Crystal	Case	Functional	Density of electronic states g(E) within roughly 0.2 eV on either side of the Fermi level [states/eV per atom]
Hf4InC2Sb	(11-20) thin film, about 8 Å thick (on the ordered crystal's own axes), with P for the outermost Sb	N12	0.532